DFT results

Task: estimate the TASK result for C4H6N2O4 in P-1 (at 2 GPa) (remark: doubtful).
Answer: hole effective mass (harmonic mean over directions) 3.111 m_e

Task: estimate the HISS result for C10H8Cl2F2N2Pt in P-1 (under an applied pressure of 1 GPa) (remark: doubtful).
Answer: hole effective mass (harmonic mean over directions) 7.112 m_e

Task: estimate the BEEF-vdW result for LiSc2BiO6 in R3 (ε_biax = -2.25% in the (0001) plane).
Answer: hole effective mass (harmonic mean over directions) 1.878 m_e, strain energy 10.51 meV/atom and ⟨σ_∥⟩ (tension positive) -5.879 GPa

Task: estimate the r²SCAN+D3(BJ) result for C16H16N2Te4 in P-1 (remark: doubtful).
Answer: hole effective mass (harmonic mean over directions) 1.629 m_e

Q: What does DFT-HSE06 give for Ba3As2O8 in R-3m (remark: doubtful: two programs disagree under PBEsol)?
A: The hole effective mass (harmonic mean over directions) is 2.347 m_e.

Task: estimate the DFT-r2SCAN result for cubic perovskite BaSiO3 (remark: doubtful).
Answer: hole effective mass (harmonic mean over directions) 0.948 m_e

Task: estimate the WC result for rock salt AlN (+1.5% axial strain along [001] at fixed cross-section).
Answer: hole effective mass (harmonic mean over directions) 0.627 m_e

Task: estimate the LAK result for Na2Pt3O4 in Immm.
Answer: hole effective mass (harmonic mean over directions) 0.476 m_e

Task: estimate the DFT (LDA) result for Cd4ZnSTe4 in R3m (remark: doubtful: the gap is so narrow that the bands may be inverted).
Answer: hole effective mass (harmonic mean over directions) 0.126 m_e

Q: What does DFT-PBEsol give for LiLa2AuO2S2 in P-4m2?
A: The hole effective mass (harmonic mean over directions) is 0.580 m_e, the Hill-averaged shear modulus G_H is 37.13 GPa, the VRH Young's modulus is 96.84 GPa, the elastic tensor component C11 is 161.3 GPa and the elastic tensor component C12 is 50.77 GPa.

Q: What does r²SCAN+D3(BJ) give for C5H7N11O6 in P-1 (remark: doubtful)?
A: The hole effective mass (harmonic mean over directions) is 4.967 m_e.

Task: estimate the EV93 result for K2BaMnV2O8 in P-3m1 (ε_biax = +2% in the (11-20) plane) (remark: doubtful).
Answer: hole effective mass (harmonic mean over directions) 8.647 m_e

Q: What does DFT-r2SCAN give for Na2SiN2 in C2/m (remark: doubtful)?
A: The hole effective mass (harmonic mean over directions) is 2.030 m_e.

Q: What does DFT-PBEsol give for NaLiMgZrSe4 in P2/m (under uniaxial strain of -1% in the [100] direction)?
A: The hole effective mass (harmonic mean over directions) is 0.402 m_e, the strain energy is 0.545 meV/atom and the σ (uniaxial, tension positive) is -0.790 GPa.

Task: estimate the WC result for a 2D slab of CdI2.
Answer: hole effective mass (harmonic mean over directions) 0.799 m_e

Q: What does DFT (LDA) give for Na4HgP2 in R-3m (under uniaxial strain of -1.5% in the [0001] direction)?
A: The hole effective mass (harmonic mean over directions) is 0.650 m_e.